Simulation summary

O(2×1)/Mo(110) with threefold-hollow adsorption at θ_O = 0.5, surface Mo atom (bonded to 2 O and 10 Mo, and to C of the adsorbate; 1.1 Å below the adsorbate-free surface's top heavy atom) beside intact adsorbed HfCp2Me2, θ = 0.89 nm⁻² by PBEsol ΔSCF on r2SCAN+rVV10 geometries (remark: its lab check passed, but had no case like this; at best metastable, as a reacted form is lower) -> Mo 3d5/2 core-electron binding energy (CEBE) from EF on a scale anchored to one measured line 228.30 eV, Mo 3d5/2 binding energy shift relative to the substrate peak 0.40 eV